{"formula": "NbW₂MoS₈", "sg": "Imm2, no. 44", "case": "uniaxially strained by -4.5% along [001], zero transverse strain", "xc": "PBE+D3(BJ)", "remark": "doubtful: the average over energy may be far from the value at the Fermi level itself, and can even change the other way", "electronic DOS in a window of about ±0.4 eV centered on the Fermi energy [states/eV per atom]": 0.257}
{"formula": "T2-V₅B₂Si", "case": "under uniaxial strain of +1% in the [001] direction", "xc": "r²SCAN", "electronic DOS in a window of about ±0.4 eV centered on the Fermi energy [states/eV per atom]": 0.430, "strain energy per atom [meV atom⁻¹]": 1.299, "uniaxial stress σ (positive in tension) [GPa]": 3.821}
{"formula": "ScNb₂VB₄", "sg": "P1, no. 1", "case": "P1 ordering, 50% unlike pairs", "xc": "GGA-PBE", "electronic DOS in a window of about ±0.4 eV centered on the Fermi energy [states/eV per atom]": 0.432, "configurational energy (Amm2 ordering taken as zero) [meV atom⁻¹]": -18.26}
{"formula": "V₄InC₃", "sg": "P6₃/mmc, no. 194", "case": "ε_biax = +1.5% in the (0001) plane", "xc": "GGA-PBE", "electronic DOS in a window of about ±0.4 eV centered on the Fermi energy [states/eV per atom]": 0.538, "strain energy per atom [meV atom⁻¹]": 7.031, "average in-plane stress (σxx + σyy)/2 (tensile > 0) [GPa]": 6.596}
{"formula": "ZnNi₂O₄", "sg": "Cmcm, no. 63", "xc": "r²SCAN", "remark": "not the ground state; doubtful", "electronic DOS in a window of about ±0.4 eV centered on the Fermi energy [states/eV per atom]": 0.522}
{"formula": "cupric oxide (CuO)", "sg": "P4/nmm, no. 129", "xc": "r2SCAN+rVV10", "electronic DOS in a window of about ±0.4 eV centered on the Fermi energy [states/eV per atom]": 0.464}
{"formula": "NbMo₃Se₂Te₆", "sg": "Imm2, no. 44", "xc": "vdW-DF-cx", "remark": "doubtful", "electronic DOS in a window of about ±0.4 eV centered on the Fermi energy [states/eV per atom]": 0.334}
{"formula": "In₈N₇Sb", "sg": "Cm, no. 8", "xc": "r²SCAN", "electronic DOS in a window of about ±0.4 eV centered on the Fermi energy [states/eV per atom]": 0.074}